KRbGa$_{2}$Te$_{4}$ (I422) / rSCAN / electron effective mass 0.31 m₀